NaCdSb in P4/nmm | r2SCAN meta-GGA | mass density: 5.16 g cm⁻³ | decomposition energy ΔEd (compound minus competing phases): 21 meV/atom | cohesive energy: 2.00 eV/atom